DFT results

| formula | symmetry | case | theory | result |
|---|---|---|---|---|
| ordered Ba0.5Ca0.5Mg0.5Zn0.5 | F-43m | neutral point defect C_i, supercell of 32 atoms | optB88-vdW | density of states within about 0.4 eV of the Fermi level 0.798 states/eV per atom |
| WC-type NbN | - | point defect Zn_Nb, x_Zn = 5.56% | MS-PBEl | density of states within about 0.4 eV of the Fermi level 0.226 states/eV per atom |
| Sc2Pt3Al | R-3m | Hf substituting for Sc, 25% Hf | WC | density of states within about 0.4 eV of the Fermi level 0.615 states/eV per atom |
| WNb3S8 | Cm | point defect Ta_Nb (site 3 of 3), 1 out of 12 | rev-vdW-DF2 | density of states within about 0.4 eV of the Fermi level 0.553 states/eV per atom |
| Pd3SrP | C2/m | neutral point defect Pd_Sr, supercell of 30 atoms | HSEsol | density of states within about 0.4 eV of the Fermi level 0.368 states/eV per atom |
| Sc4GeAsTe2 | P2/m | neutral Ge-on-Sc antisite (next to 1 As, 2 Ge and 3 Te), 32-atom cell | SOGGA11 | density of states within about 0.4 eV of the Fermi level 0.302 states/eV per atom |
| Cu2RuBa3O9 | P-3m1 | neutral point defect v_O (next to 1 Cu and 1 Ru), supercell of 30 atoms | r²SCAN+rVV10 | density of states within about 0.4 eV of the Fermi level 0.331 states/eV per atom; largest spin moment on one atom 1.331 μB |
| ordered Hf3Co2Si1.5Ge1.5 | Amm2 | - | DFT-PBEsol | density of states within about 0.4 eV of the Fermi level 0.734 states/eV per atom; energy of mixing from Hf3Co2Si3 and Hf3Co2Ge3 in the Cmcm structure 2.731 meV/atom |
| Hf4NbC5 | I4/m | Mo substituting for Nb, 1 in 4 | DFT-PBEsol | density of states within about 0.4 eV of the Fermi level 0.245 states/eV per atom |
| Si4CSn3 | Pmm2 | - | DFT-r2SCAN | density of states within about 0.4 eV of the Fermi level 0.144 states/eV per atom |
| Ca3Ir4Ge4 | I-43m | - | DFT-HSE06 | density of states within about 0.4 eV of the Fermi level 0.364 states/eV per atom |
| ordered Hf0.5Ti0.5As0.5P0.5 | P-6m2 | point defect Si_As (next to 6 Hf), x_Si = 25% | WC | density of states within about 0.4 eV of the Fermi level 0.459 states/eV per atom |